Simulation summary

| Formula | Space group | System | Theory | Result |
|---|---|---|---|---|
| Mo4Al3 | I4/mmm | - | rev-vdW-DF2 | near-Fermi-level density of states (DOS, window half-width ≈ 0.4 eV) 0.545 states/eV per atom |
| TiWPt2Al4 | Pmm2 | Pb substituting for Al (site 2 of 4), 1 in 16 | r²SCAN+SOC | near-Fermi-level density of states (DOS, window half-width ≈ 0.4 eV) 0.509 states/eV per atom |
| MoRhP | Pnma | P(Rh)[0], supercell size: 24 atoms | hybrid DFT (HSE06) | near-Fermi-level density of states (DOS, window half-width ≈ 0.4 eV) 0.362 states/eV per atom |
| V6MoFe | Pm-3 | neutral antisite vanadium on the Fe sublattice, supercell size: 32 atoms | HISS | near-Fermi-level density of states (DOS, window half-width ≈ 0.4 eV) 0.793 states/eV per atom |
| AlB2-type VB2 | P6/mmm | Al substituting for B, 1 in 16 | hybrid DFT (HSE06) | near-Fermi-level density of states (DOS, window half-width ≈ 0.4 eV) 0.290 states/eV per atom |
| TaMoC2 | P3 | Nb substituting for Ta (site 1 of 3), 1 in 9 | DFT (PBEsol) | near-Fermi-level density of states (DOS, window half-width ≈ 0.4 eV) 0.314 states/eV per atom |
| Sr3Mg2 | P4/mbm | - | DFT (r2SCAN) | near-Fermi-level density of states (DOS, window half-width ≈ 0.4 eV) 1.008 states/eV per atom |
| dinickel germanide | P6_3/mmc | Co(Ni) (14-fold site), 1 out of 24 | vdW-DF-cx | near-Fermi-level density of states (DOS, window half-width ≈ 0.4 eV) 0.597 states/eV per atom |
| Ca3PdGe3 | Cmcm | - | DFT (r2SCAN) | near-Fermi-level density of states (DOS, window half-width ≈ 0.4 eV) 0.349 states/eV per atom |
| Hf3B2Bi | P6_3/mmc | N(i)[0], supercell size: 36 atoms | r²SCAN+SOC | near-Fermi-level density of states (DOS, window half-width ≈ 0.4 eV) 0.354 states/eV per atom |
| Sr2Pd6Sn | C2/m | - | DFT (r2SCAN) | near-Fermi-level density of states (DOS, window half-width ≈ 0.4 eV) 0.327 states/eV per atom; Voigt–Reuss–Hill shear modulus 31.86 GPa; aggregate Young's modulus Y (VRH) 86.13 GPa; Hill-averaged Poisson ratio 0.352; speed of sound (longitudinal, polycrystalline) 4.037 km/s; speed of sound (shear waves, polycrystal) 1.932 km/s |
| Ta5Nb2Ni6 | R-3m | - | HISS | near-Fermi-level density of states (DOS, window half-width ≈ 0.4 eV) 0.668 states/eV per atom |
| La2CoGe2 | C2/m | V(La)[0] (8-fold site), supercell size: 30 atoms | DFT (r2SCAN) | near-Fermi-level density of states (DOS, window half-width ≈ 0.4 eV) 0.824 states/eV per atom |
| PtAuBi6 | C2/m | neutral Au vacancy, 32-atom cell | AM05 | near-Fermi-level density of states (DOS, window half-width ≈ 0.4 eV) 0.499 states/eV per atom |
| Y2PdGa | Fm-3m | Pd(Y)[0], supercell size: 32 atoms | DFT (r2SCAN) | near-Fermi-level density of states (DOS, window half-width ≈ 0.4 eV) 0.589 states/eV per atom |
| LuCuAs2 | P4/nmm | Co substituting for Cu, 1 in 8 | hybrid DFT (HSE06) | near-Fermi-level density of states (DOS, window half-width ≈ 0.4 eV) 0.169 states/eV per atom; near-E_F spin polarization -8.16 %; total magnetic moment per cell 2.072 μB; largest local magnetic moment (spin contribution) 1.987 μB |
| ZrNb3C4 | R-3m | - | DFT (PBEsol) | near-Fermi-level density of states (DOS, window half-width ≈ 0.4 eV) 0.333 states/eV per atom |
| D024 TiPt3 | - | Be(Pt) (site 2 of 2), 1 out of 24 | DFT (PBEsol) | near-Fermi-level density of states (DOS, window half-width ≈ 0.4 eV) 0.578 states/eV per atom |
| La3YPt8 | Cm | - | hybrid DFT (HSE06) | near-Fermi-level density of states (DOS, window half-width ≈ 0.4 eV) 0.357 states/eV per atom |
| Nb10CuRh | C2/m | - | hybrid DFT (HSE06) | near-Fermi-level density of states (DOS, window half-width ≈ 0.4 eV) 0.772 states/eV per atom; frequency of the highest optical mode at Γ in the computed cell 244.7 cm⁻¹ |
| Sc6MoAs2 | P-62m | Ta(Sc) (12-fold site), 1 out of 18 | DFT (PBEsol) | near-Fermi-level density of states (DOS, window half-width ≈ 0.4 eV) 0.794 states/eV per atom |
| Sc6CrTe2 | P-62m | Se(Te), 1 out of 6 | DFT-LDA | near-Fermi-level density of states (DOS, window half-width ≈ 0.4 eV) 0.835 states/eV per atom |
| ScTiPd3Au4 | Cm | - | r²SCAN+rVV10+SOC | near-Fermi-level density of states (DOS, window half-width ≈ 0.4 eV) 0.475 states/eV per atom |
| Ti4RuAlN2 | P-6m2 | - | HSE03 | near-Fermi-level density of states (DOS, window half-width ≈ 0.4 eV) 0.450 states/eV per atom |
| WRuNi2 | P4/mmm | - | BEEF-vdW | near-Fermi-level density of states (DOS, window half-width ≈ 0.4 eV) 0.754 states/eV per atom |
| MgTiIrRh | F-43m | Ti(Ir)[0], supercell size: 32 atoms | hybrid DFT (HSE06) | near-Fermi-level density of states (DOS, window half-width ≈ 0.4 eV) 0.325 states/eV per atom |
| ZrTi3Zn8 | P3m1 | V(Zn)[0] (site 1 of 4), supercell size: 36 atoms | hybrid DFT (HSE06) | near-Fermi-level density of states (DOS, window half-width ≈ 0.4 eV) 0.361 states/eV per atom; near-E_F spin polarization -4.40 %; total magnetic moment per cell 17.92 μB; largest local magnetic moment (spin contribution) 1.501 μB |
| Ta3W2Mo4 | P-3m1 | V(W)[0], supercell size: 36 atoms | DFT (r2SCAN) | near-Fermi-level density of states (DOS, window half-width ≈ 0.4 eV) 0.620 states/eV per atom |
| Ca3La2 | R-3m | - | hybrid DFT (HSE06) | near-Fermi-level density of states (DOS, window half-width ≈ 0.4 eV) 1.014 states/eV per atom |
| W2Ag2CuAl3 | P4mm | - | hybrid DFT (HSE06) | near-Fermi-level density of states (DOS, window half-width ≈ 0.4 eV) 0.408 states/eV per atom |
| NpAl2 | Fd-3m | V(Np)[0], supercell size: 24 atoms | PBEsol+SOC | near-Fermi-level density of states (DOS, window half-width ≈ 0.4 eV) 1.643 states/eV per atom; total magnetic moment per cell 25.58 μB; largest local magnetic moment (spin contribution) 3.407 μB; magnitude of the largest atomic orbital magnetic moment 2.963 μB |
| CrMo2CN2 | P-6m2 | - | r²SCAN+rVV10 | near-Fermi-level density of states (DOS, window half-width ≈ 0.4 eV) 0.582 states/eV per atom |